First-principles data

[r2SCAN + T-matrix and Boltzmann transport] zinc-blende GaP, Cl atom occupying a P lattice site, charge +2, no free-carrier scattering, 1e20 defects/cm³ (remark: this method missed its lab check on dopants that give free carriers; the defect's scattering is probably a little low): mean inverse phonon lifetime at 0.5 THz from defect-induced force-constant changes alone = 0.027 ns⁻¹, mean inverse phonon lifetime at 1 THz from defect-induced force-constant changes alone = 0.55 ns⁻¹, mean inverse phonon lifetime at 1.5 THz from defect-induced force-constant changes alone = 4.7 ns⁻¹, mean inverse phonon lifetime at 2 THz from defect-induced force-constant changes alone = 48 ns⁻¹, mean inverse phonon lifetime at 3 THz from defect-induced force-constant changes alone = 47 ns⁻¹
[optB88-vdW//rev-vdW-DF2] CH₃CH₂CH₂CH₃ adsorbed on the W(110) surface (remark: the same calculation in rev-vdW-DF2 missed its lab check on binding energies): adsorption free energy in the harmonic approximation at 200 °C and 10 Pa = 0.57 eV, adsorption free energy in the harmonic approximation at 300 °C and 10 Pa = 0.80 eV, adsorption free energy in the harmonic approximation at 400 °C and 10 Pa = 1.03 eV
[HSE06-D3//r2SCAN+rVV10] AlEt3 adsorbed on bare β-Ga2O3(010), coverage 0.73 per nm², reacted: split into AlC4H10 (on Ga and O) and C2H5 (on Ga), 1 Al-C bond opened (remark: not checked against measurements; counts from the monomer, though the vapour can be largely dimers; the surface is metastable, as it has a lower form; other products may be lower): reactive adsorption energy relative to the gas-phase molecule (negative = exothermic) = -5.25 eV
[DD-PBE0 on HSE06 geometries] wurtzite GaN, interstitial F atom complexed with a Ga monovacancy, charge -1, spin 1/2, about C1 symmetry, nucleus: Ga with 4 N at 1.94 to 1.95 Å, 4.69 Å from the atom with the most spin: ⁶⁹Ga quadrupole coupling constant = 2.43 MHz, Voronoi spin population of the atom = 0.003 electrons
[HSE] beta-Si₃N₄ (P6₃/m), Cr atom occupying a Si lattice site, charge +1, spin 1/2, about Cs symmetry, nucleus: Si with 4 N at 1.72 to 1.76 Å, 3.04 Å from the atom with the most spin, mean of 3 alike (remark: the isotropic part lacks core polarization): ²⁹Si principal hyperfine coupling constant (smallest in magnitude) = -19.2 MHz, ²⁹Si principal hyperfine coupling constant (intermediate in magnitude) = -19.4 MHz, ²⁹Si HF tensor principal value Aii (largest in magnitude) = -24.4 MHz
[LAK with a full core hole on r2SCAN geometries] amorphous InGaZnO₄ generated with a cooling rate of 270 K/ps, O atom (neighbours Ga at 1.81 Å (which has 4 O), Ga at 1.88 Å (5 O), Zn at 1.97 Å (5 O)), defect-free, quenched sample 4, 1 eV broadening, energy scale calibrated to ZnO's measured peak (remark: such values missed their lab check; a learned potential made the glass): onset energy of the oxygen K-edge NEXAFS spectrum at the 0.25 Mb level = 532.77 eV, centre of gravity of the oxygen K-edge X-ray absorption spectrum over 528–548 eV = 538.62 eV, energy of the 1st of 3 peaks in the oxygen K-edge X-ray absorption spectrum = 534.4 eV, O K-edge photoabsorption peak location (no. 2 of 3) = 535.8 eV, photon energy at the 3rd of 3 O K-edge absorption maxima = 539.8 eV
[RPBE] single Ta adatom on the Ir(111) surface, unreacted with the surface (remark: the same calculation in r2SCAN+rVV10 missed its lab check): energy released on adsorbing a free atom from vacuum (positive if exothermic) = 7.45 eV
[LAK] PbTaSe₂ (P6̄m2), r2SCAN structure (remark: the lattice has imaginary phonons at 295 K in one or more functionals): a-axis ρ₀λ figure of merit in the constant-mean-free-path approximation = 14.7 ×10⁻¹⁶ Ω m², product of bulk resistivity and electron mean free path for current along c, with constant mean free path = 51.4 ×10⁻¹⁶ Ω m², ρλ product (constant mean free path, from the direction-averaged conductivity) = 19.3 ×10⁻¹⁶ Ω m²
[PBE0-D3(BJ)] gaseous AlCl2(NHEt): Al-L bond length (L bound through Cl) = 2.083 angstrom, Al-L bond length (L bound through N) = 1.747 angstrom, central Al atomic charge from intrinsic atomic orbitals = 1.10 e, QTAIM charge on the central Al = 2.41 e
[HSE] cubic diamond (C), substitutional Mg complexed with substitutional As, in its lowest form at each charge: algebraically smallest eigenvalue of Pij, the elastic dipole tensor, in the -1 charge state with EF at the valence-band edge (positive if the crystal expands) = 37.0 eV, median eigenvalue of Pij for q = -1 and EF = Ev (positive = lattice expansion) = 68.2 eV, most positive principal value of the elastic dipole tensor for charge state -1, Fermi level pinned at the VBM (positive for an expansive defect) = 68.2 eV
[PBE0-D3(BJ)//ωB97X-D3(BJ)] reaction Re(OH)₃(g) + e⁻ → Re(OH)₂(g) + OH⁺(g) + 2e⁻ (remark: not checked against measurements; includes a large, rough spin-orbit shift; a ground state's spin is unsure): minimum energy thermochemically required for the reaction at 0 K = 17.06 eV
[HSE] ordered Ge₀.₂₅Si₀.₇₅ (P4̄m2), vanadium atom occupying a Ge lattice site, an ordered alloy (remark: less sure for a partly filled d or f shell; this method missed its lab check): E(0/-) - E_VBM = 0.10 eV, E_CBM - E(0/-) = 0.83 eV
[transition-state theory on HSE06-D3(BJ)//r2SCAN+rVV10] α-cristobalite SiO2(101) with 4.9 single silanols per nm², reaction O-H* + BCl3 → O-BCl2* + HCl (first ligand exchange), 1.63 nm² cell (remark: r2SCAN+rVV10 missed its lab check on barriers; a lower path may exist; other bonds change too): log10(rate/s⁻¹) per free site from the gas at 1 Torr, 100 °C = 4.2, log10(rate/s⁻¹) per free site from the gas at 1 Torr, 200 °C = 3.4, log10(rate/s⁻¹) per free site from the gas at 1 Torr, 300 °C = 2.8, log10(rate/s⁻¹) per free site from the gas at 1 Torr, 400 °C = 2.5
[HSE06-D3(BJ)//r2SCAN+rVV10] hydroxylated anatase TiO2(001), with 4.7 terminal OH per nm², etch step HCl(g) → Cl (on 1 Ti) + H (on 1 O) (HCl splitting its H-Cl bond, starting over Ti and O), 1.28 nm² cell (remark: not checked against measurements): activation energy Ea, referenced to the adsorbed state = 0.23 eV, energy of the TS referenced to the separated reactants = -0.09 eV, reverse barrier = 0.36 eV, effective activation energy Ea,eff (largest uphill climb from any state to a later one) = 0.23 eV
[r2SCAN-D4/SMD//B3LYP-D4 with no outer waters] formation of [IrCl₄(H₂O)₂]⁻ from [IrCl₃(H₂O)₃] and Cl⁻ in water with release of H₂O (remark: the same calculation in ωB97M-V/SMD missed its lab check; the method's mean absolute error on like measurements is 8.8 log units): log10 of the association constant at 25 °C = 8.9
[ωB97M-V//PBE0-D3(BJ)] gas-phase reaction AlH2(Me-amd) → AlH2(CH3) + CH3NCNCH3, Me-amd: N,N'-dimethylacetamidinate (remark: this method missed its lab check on main-group barriers; the saddle lies below the separated products; a bond opens before this saddle, over an unknown barrier): ΔH‡ at 298 K for one step = 255.0 kJ mol⁻¹
[r2SCAN+rVV10//rev-vdW-DF2] surface reaction SiCl(CH₃)₃_ads → SiCl(CH₃)₂_ads + CH₃_ads over Ru(0001) (remark: the same calculation in rev-vdW-DF2 missed its lab check; only an estimate, as no saddle converged; further bonds break past the saddle): Ea from the adsorbed reactant = 0.78 eV, saddle-point energy with respect to the gaseous reactant = -0.10 eV
[r2SCAN ΔSCF on r2SCAN+rVV10 geometries] monoclinic HfO₂(1̄11) hydroxylated to 2.3 bridged and 2.3 terminal OH groups/nm², C atom (bonded to 3 H and C; one of 3 alike) of intact adsorbed tBuCOOH, coverage 0.76 per nm² (remark: its lab check passed, but had no case like this; at best metastable, as a reacted form is lower): EB(C 1s) (adsorbate-free surface E_vac = 0, calibrated to one experimental line) = 289.93 eV
[ωB97M-V/SMD//B3LYP-D4 with no outer waters and a literature proton hydration energy] aqueous half-reaction [Cu(C3H6NO2)(H2O)4]⁺ + e⁻ ⇌ [Cu(C3H6NO2)(H2O)] + 3 H2O, ligand, in any protonation state: L-alaninate (remark: this method missed its lab check; the method's mean absolute error on like measurements is 0.49 V): E° vs SHE = 0.33 V
[r²SCAN] WC (P6̄m2), free-standing (0001) nanofilm (thickness 4.97 nm), 35 atomic layers, both faces W-terminated, 300 K, current along [11-20], by projection on atomic spheres: ballistic conductance projected onto layer 13 from the top (W), normalised to the total = 4.2 %, ballistic conductance projected onto layer 14 from the top (C), normalised to the total = 0.9 %, ballistic conductance projected onto layer 15 from the top (W), normalised to the total = 4.3 %, ballistic conductance projected onto layer 16 from the top (C), normalised to the total = 0.9 %, ballistic conductance projected onto layer 17 from the top (W), normalised to the total = 4.3 %, ballistic conductance projected onto layer 18 from the top (C), normalised to the total = 0.9 %
[GGA-PBEsol] Zr at the Σ17 (530)[001] symmetric tilt boundary in bcc Mo, one solute atom per 0.87 nm² (remark: only its sign in r2SCAN was checked against measurements): Rice-Wang ΔW_sep per solute, no solute migration to a better surface site after cleavage (< 0 embrittling) = -0.21 eV
[r2SCAN+rVV10] polar orthorhombic ZrO₂ (space group 29) with a cation-site Si fraction of 6.25%, (111) film at 0% biaxial strain, one quasi-random Zr30Si2O64 cell, uniform polarization reversal with oxygen crossing the cation planes, through Pbcm: average anion displacement during polarization switching, measured against the cations = 0.829 angstrom, effective anion charge averaged over the switching path = -2.02 e
[r2SCAN+rVV10] F-terminated Si(100)-(2×1) (one F per dimer atom), etch step (*Ge)2(*SiF)SiF + HF(g) → (*Ge)(*SiF)SiF2 + *GeH (HF breaking the Si-Ge back bond; Ge in place of two of the site's Si neighbours), 1.18 nm² cell (remark: this method missed its lab check on barriers): forward barrier from the adsorbed state = 1.43 eV, ΔE‡ measured from the separated reactants = 1.02 eV, reverse barrier = 1.72 eV
[ωB97M-V//ωB97X-D3(BJ)] gaseous Ge(NH2), name: amidogermanium: Ge 4p component of the MO emptied upon vertical ionization = 95 %, root-mean-square radius of the orbital emptied on vertical ionisation = 1.7 angstrom
[PBEsol on r2SCAN geometries] Ti₅Si₃ (P6₃/mcm), Ru atom occupying a Ti lattice site, the lowest of the inequivalent sites, rich limits set by the pure elements or spontaneous vacancies, ignoring other compounds (remark: not checked against measurements): defect formation energy of dissolved Ru, Ti-rich chemical potentials, bulk Ru reference = -0.03 eV, defect formation energy of dissolved Ru, Si-rich chemical potentials, bulk Ru reference = -1.37 eV
[transition-state theory on rev-vdW-DF2//r2SCAN+rVV10] native oxide of molybdenum, modeled as amorphous MoO₃ with 4.1 OH per nm², reaction O-H* + Hf(NMe2)4 → O-Hf(NMe2)3* + HNMe2 (Hf(NMe2)4 = tetrakis(dimethylamido)hafnium) at a full inhibitor layer of aniline (bound by aniline + OH* → C6H6N* + H2O; 2.7 per nm²), less one molecule per cell,, 1.46 nm² cell, gas at 10 Pa (remark: not checked against measurements; from a constrained structure, not a true saddle; one patch of a glass that a learned potential made; the true top may be higher; with estimated vibrations): lg(r_net / s⁻¹) per site, competing pathways excluded, T = 150 °C = 4.1, lg(r_net / s⁻¹) per site, competing pathways excluded, T = 250 °C = 4.1, lg(r_net / s⁻¹) per site, competing pathways excluded, T = 350 °C = 3.9
[r2SCAN+rVV10//rev-vdW-DF2] reaction Al(hfac)(CH3)2* → Al(hfac)(CH3)* + CH3* on Rh(111), hfac: hexafluoroacetylacetonate (remark: the same calculation in rev-vdW-DF2 missed its lab check; a bond is so stretched that an adsorbate may be little more than its pieces; the barrier may be far too high, as the path may not begin at the reactant's lowest pose; the path may not begin at the reactant's pose; the slab's lower magnetic state isn't used): Ea from the adsorbed reactant = 0.35 eV
[transition-state theory on RPBE//r2SCAN+rVV10] clean GaAs(001) with the β2(2×4) reconstruction, reaction H2S(g) → SH* + H* (dissociative adsorption; SH goes to the Ga atom and H to the As atom) at a threefold atom at the trench's edge and the dimer atom that it bears (bare Ga and bare As), 2.55 nm² cell (remark: r2SCAN+rVV10 missed its lab check on barriers): log10(rate/s⁻¹) per free site from the gas at 1 Torr, 400 °C = -1.2, log10(rate/s⁻¹) per free site from the gas at 1 Torr, 550 °C = -0.5, log10(rate/s⁻¹) per free site from the gas at 1 Torr, 700 °C = 0.0
[B3LYP-D4/C-PCM] second transition state in the aqueous cleavage of the Si-O bond of Si(OH)-O at a bridgehead of the cage Si(OSiH2O)3SiH (a cluster model of SiO2) by water, 3 further explicit waters, in pure water, associative path; at this point: Si-O breaks and 3 H transfers: Si–O(leaving group) distance = 1.832 angstrom, imaginary frequency magnitude = 562 cm⁻¹
[CCSD(T)//PBE0-D3(BJ)] gas-phase reaction MoCp2H2 + H2 → MoCpH3 + CpH (remark: not checked against measurements; the saddle lies below the separated products; the products need a change of spin; oxidative addition wasn't searched): single-step enthalpy of the transition state relative to separated reactants at 298 K = 219.1 kJ mol⁻¹
[r2SCAN+rVV10 + harmonic transition-state theory on rescaled r2SCAN geometries and vibrations] Hf (P6₃/mmc), interstitial N (Nᵢ) diffusion, in the slowest direction, nearly isotropic (remark: the same calculation in r2SCAN missed its lab check on diffusivities): log₁₀[D(100 °C)/(m² s⁻¹)] = -44.7, log₁₀[D(400 °C)/(m² s⁻¹)] = -27.5, log₁₀[D(800 °C)/(m² s⁻¹)] = -19.5, Arrhenius activation energy Ea of diffusion at 400 °C = 2.86 eV, base-10 logarithm of the Arrhenius prefactor for diffusion in m²/s at 400 °C = -6.1
[ωB97M-V with measured sublimation enthalpies and rev-vdW-DF2's formation energy of the solid] reaction PtCl₂(CO)₂(g) + 4 SiH₃Cl(g) → PtSi(s) + 3 SiCl₂(g) + 2 CO(g) + 6 H₂(g) (remark: this method missed its lab check): ΔH_rxn(298 K) = 1.05 eV